First-principles data

[HSE06] Na3YbCl6 [R3]: calculated least direct gap = 3.70 eV
[r2SCAN] Ba2Pt3AgGa4 [P-4m2, #115]: shear modulus = 17.3 GPa, Young's modulus = 48.6 GPa, Poisson ratio = 0.40, density = 9.64 g/cm³, hydrostatic bulk modulus = 84.8 GPa, universal anisotropy index = 2.4
[r2SCAN] Ta4GaGeC2 [P-6m2, #187]: nearest neighbours (Ta–C) = 2.19 Å, nearest neighbours (Ta–Ge) = 2.69 Å, nearest neighbours (Ta–Ga) = 2.80 Å
[r2SCAN] HfZr4Rh [C2/m, #12]: interband ε2 (0.5 eV) = 88, interband ε2 (0.75 eV) = 64, interband ε2 (1 eV) = 46, interband ε2 (1.25 eV) = 39, interband ε2 (1.5 eV) = 32, interband ε2 (2 eV) = 23
[r2SCAN] NaScP2O7 [P21/c]: mean Bader charge (Na) = 0.91 e, mean Bader charge (Sc) = 2.23 e, mean Bader charge (P) = 3.89 e, mean Bader charge (O) = -1.56 e
[r²SCAN shifted to the HSE06 gap] LaAg2BiO2S2 [P4mm]: refractive index at long wavelengths = 2.71, electronic permittivity = 7.36, refractive index at 589 nm = 2.92, birefringence at long wavelengths = 0.048, birefringence at 589 nm = 0.049, onset of direct absorption at 1 per μm = 1.67 eV
[r²SCAN+rVV10] Cs3NpO2Cl4 [C2/c, #15]: site moments (Np) = 1.54 μB, site moments (O) = -0.08 μB
[r²SCAN+rVV10] C4H14Cl4HgN2 [P2_1/c, #14]: formation energy = -0.5 eV per atom
[r2SCAN] Ca4MgZn [P4/mmm, #123]: formation energy = -0.1 eV per atom
[r2SCAN] Ta5W [C2/m, #12] (remark: metallic, and in good metals electrons carry most of the heat): bulk over shear modulus = 2.95, longitudinal sound speed = 4.29 km/s, transverse sound speed = 2.07 km/s, mean sound speed = 2.33 km/s, Debye temperature = 266 K, minimum lattice thermal conductivity = 0.69 W/(m K)
[r2SCAN] SrCu2In3 [P6/mmm, #191]: nearest neighbours (Cu–In) = 2.74 Å, nearest neighbours (Sr–Cu) = 3.45 Å
[r2SCAN] Nb6Mo5Cu [Immm, #71]: reflectance (450 nm) = 58 %, reflectance (550 nm) = 63 %, reflectance (633 nm) = 67 %, reflectance (650 nm) = 67 %